DFT results

- Os2Sb2TeS (space group P-1): r2SCAN longest Os–neighbour distance in the first coordination sphere 2.901 Å